First-principles data

r2SCAN+U gives CeF8LaNa2 in I-4m2 a Ce–F nearest-neighbor distance of 2.40 Å, a La–F nearest-neighbor distance of 2.42 Å and a Na–F nearest-neighbor distance of 2.46 Å.
DFT-r2SCAN gives AuGe5Se4 in I4/mmm a lightness in the CIE L*a*b* color space of 88, a CIELAB a* of -2, a CIELAB b* of 3 and a C* (CIELAB color) of 3.